Calculated properties

Within r²SCAN (VASP), O2 on (0001)-oriented osmium with an oxygen adlayer of 1/4 monolayer is found to have a dissociation barrier of O2 of 0.00 eV, an O2 dissociative chemisorption energy of -4.00 eV and an initial work function before O2 adsorbs of 5.22 eV.
Ga migration along the Si⁰–Si²⁺–O path at the Si(001)/SiO2 interface (model A, entry 57, Si–Si distance 2.32 Å, Si–O–Si angle 148°) was studied in HSE06 hybrid DFT, where its formation energy with respect to the atom in crystalline silicon equals 2.93 eV, its net energy change on hopping equals -0.190 eV and its E_mig equals 0.92 eV.
Within HSE06 hybrid DFT, Ge migration along the Si⁰–Si²⁺–O path at the Si(001)/SiO2 interface (model A, entry 32, Si–Si distance 2.36 Å, Si–O–Si angle 142°) is found to have a net energy change on hopping of 0.280 eV.
O/Pd(1 ML)/Ru(0001) (30 L O2 dosed at 200 K) was studied in BEEF-vdW (VASP), where its differential adsorption energy ΔE_diff of the last O adatoms equals -0.62 eV and its ⟨E_ads(O)⟩ equals -0.61 eV.
the C-decorated Mo Σ5(310) grain boundary (2-fold cell, one C atom in interstitial void 1 and one in void 2) was studied in r²SCAN (VASP, on a learned potential's structure, cutoff ev: 450, grain ang: 14, mesh ang: 32, relaxed ang: 10, semicore: True), where its segregation energy per point defect equals -1.98 eV and its GB energy equals -0.16 J/m².
Within r²SCAN (our DFT code, on a learned potential's structure, cutoff ev: 500, mesh ang: 28, transmission mesh ang: 130), the Σ5(210) Cu tilt boundary decorated with S at the open substitutional site is found to have a GB resistance-area product (RA) of 0.857 fΩ m².
O2 on Ru(0001) at +2% strain, bare was studied in the mean of r²SCAN and BEEF-vdW, where its dissociation barrier of O2 equals 0.00 eV, its O2 dissociative chemisorption energy equals -5.65 eV and its initial work function before O2 adsorbs equals 5.02 eV.
wide sample 1 of the contact of amorphous Ti0.50Si0.50 on silicon with Si replaced by B at plane 3, site 1 (4 Si neighbours) was studied in a tunnelling model on HSE06 (VASP, unrelaxed), where its log10 of the specific contact resistivity in Ω·cm² equals -8.41.